[HSE] MoTa4 (101) [I4/mmm, #139], 9.5 Å film: work function = 3.65 eV
[HSE] ordered Mg0.5Cd0.5Te (010) [Cm, #8], 6.9 Å film: calculated band gap = 2.75 eV
[r2SCAN+D3(BJ)-ATM] Al3PAs2 [P63mc, #186], Ge_{As} (site 1 of 2), 1 in 16 (remark: doubtful: the moment doesn't fit the electron count, so bands are partly filled on this k-mesh): net spin moment of the cell = 0.556 μB, largest spin moment on one atom = 0.126 μB
[GGA-PBEsol] Fe2ScYCGe2 (010) [Cm, #8], 9.6 Å film: surface energy = 2.28 J/m²
[HSE] Cs2IrOCl5 [Cmcm], N substituting for O, 1 in 4: calculated gap between filled and empty levels = 1.981 eV, net spin moment of the cell = 7 μB, largest spin moment on one atom = 0.870 μB
[r2SCAN+SOC] PtMgAs (110) [F-43m, #216], 6.4 Å film (remark: doubtful): density of states within about 0.2 eV of the Fermi level = 0.446 states/eV per atom
[r²SCAN] La3InO6 [Cmc21], Pb substituting for In, 1 in 4: net spin moment of the cell = 1 μB, largest spin moment on one atom = 0.280 μB
[HSE] In4Co2La3 [P3, #143], neutral La_{Co} (6-fold site), 27-atom cell, from the pure elements (remark: doubtful: it includes the strain energy of another functional's geometry): formation energy = 0.65 eV
[GGA-PBEsol] Al4Ni2Co (100) [C2/m, #12], 13.1 Å film: surface energy = 1.69 J/m²
[r²SCAN] Zr3PtPd2Al3 [P-62m], (10-10) surface, 11.9 Å film: surface energy = 1.98 J/m²
[rev-vdW-DF2] Sn2PtLa2 (010) [C2/m, #12], 9.3 Å film: work function = 3.62 eV
[LDA] Zn3CdSeTe3 [R3m, #160], I_{Te} (site 3 of 3), 1 in 12 (remark: doubtful: it includes the strain energy of another functional's geometry): substitution energy = 0.85 eV